am-InGaZnO₄, In atom (bonded to 5 O; 3.24 Å from the defect) at interstitial H (charge -1; as a hydroxyl; nearest metals Zn at 2.4 Å, In at 2.6 Å, In at 2.6 Å, Zn at 2.8 Å and In at 3.2 Å) | HSE06 on r²SCAN geometries (remark: such values missed their lab check, which had only other elements; a learned potential made the glass; it may ionize in a larger cell; metals trap two of the electrons, and in HSE06 such forms are almost never as stable as charge +1; includes a lasting rearrangement of the glass) | quadrupole coupling C_Q of ¹¹⁵In 94 MHz
isolated Ge⁰–W⁰ atom pair, lowest-energy state found, classical scattering from the repulsive branch, as a function of c.m. collision energy | scalar-relativistic Hartree-Fock (remark: not checked against measurements) | momentum-transfer cross section (at 100 eV) 4.69 Å² | momentum-transfer cross section (at 300 eV) 2.97 Å² | momentum-transfer cross section (at 1000 eV) 1.67 Å² | momentum-transfer cross section (at 3000 eV) 0.939 Å²
Ir(111) with one fcc-bound O atom per four top-layer Ir atoms (2×2 periodicity), surface Ir atom (bonded to 9 Ir, and to P of the adsorbate; 1.1 Å below the adsorbate-free surface's top heavy atom) beside reacted PCl3 (split into Cl2P (on Ir and O) and Cl (on Ir)), at a coverage of 0.98/nm² | r²SCAN+rVV10 (remark: other products may be lower) | shortest bond length Ir-Ir 2.69 Å | longest bond length Ir-Ir 2.79 Å | bond length Ir-P (to the adsorbate) 2.23 Å
isolated Co⁰–Sr⁰ atom pair, lowest state found, impact parameter b = 0, vs. Ecm | scalar-relativistic LDA (remark: not checked against measurements) | distance of closest approach (at 1000 eV) 0.586 Å | distance of closest approach (at 3000 eV) 0.407 Å
anatase TiO₂ (100) (bulk I41/amd, free-standing slab, 8 cation layers), under +2% biaxial strain, clean surfaces | r²SCAN+rVV10 (remark: not checked against measurements) | mean bond length in cation layer 1 (counted from the surface, mean of both faces) 1.889 Å | mean bond length in cation layer 2 (counted from the surface, mean of both faces) 1.962 Å | mean bond length in cation layer 3 (counted from the surface, mean of both faces) 1.944 Å | mean bond length in cation layer 4 (counted from the surface, mean of both faces) 1.957 Å
isolated Te⁰–Hf⁰ atom pair, lowest-energy electronic solution found, vs. two non-interacting atoms | scalar-relativistic ωB97M-V (remark: not checked against measurements) | interaction energy (0.9 Å apart) 451.5 eV | interaction energy (1 Å apart) 289.6 eV
amorphous SiO2 with 4.1 OH per nm², etch step (*O)SiF3 + CF2(g) → SiF3-CF2-*O (CF2 inserting into the Si-O back bond; once the site has reacted with 2 HF), at a site where one Si atom starts bonded to F at 1.56, F at 1.57, F at 1.57, O at 1.60 Å, 1.45 nm² cell | ωB97M-V//r²SCAN+rVV10 (remark: r2SCAN+rVV10 missed its lab check on barriers; one patch of a glass that a learned potential made; one site of one small amorphous model; the surface is metastable, as it has a lower form) | activation barrier (from the adsorbed state) 0.88 eV | transition-state energy (relative to the separated reactants) 0.49 eV | reverse barrier 1.15 eV
gas-phase dissociative ionization e⁻ + AlH3(SMe2) → AlH2(SMe2) + H⁺ + 2 e⁻ | PBE0-D3(BJ)//ωB97X-D3(BJ) (remark: not checked against measurements) | thermochemical threshold energy at 0 K 17.08 eV
*CH₂C → *CHC + *H on C54-TiSi₂(111) (Si-terminated) | RPBE//rev-vdW-DF2 (remark: not checked against measurements) | reaction energy (each species adsorbed separately) 0.53 eV
gas-phase reaction CoCl2(PMe3) → CoCl2 + PMe3 | r²SCAN-D4//PBE0-D3(BJ) (remark: this method missed its lab check; a ground state's spin is unsure) | bond dissociation enthalpy at 298 K 136.2 kJ/mol
2H-aluminum nitride, O_N, charge 0, spin 1/2, about Cs symmetry, nucleus: Al with 4 N at 1.87 to 1.90 Å, 3.12 Å from the atom with the most spin, mean of 2 alike | r²SCAN on HSE06 geometries (remark: this charge is never the stable one; the isotropic part lacks core polarization) | isotropic ²⁷Al hyperfine coupling a 34.6 MHz | axial ²⁷Al hyperfine coupling b (A∥ = a + 2b) 1.61 MHz
O_i defect in amorphous In-Ga oxide, cation ratio In:Ga = 2:1, site hosting a peroxide anion at net defect charge 0, cation–O distances 1.86 Å (Ga) and 2.17 Å (In) for one atom, 2.22 and 2.52 Å (both In) for the other | HSE06 (remark: a learned potential made the glass; not checked against measurements, and a related check on crystals missed; a single hole may be bound too weakly; one site in one model; includes a lasting rearrangement of the glass; a lower form of another sort isn't counted) | effective correlation energy U -1.33 eV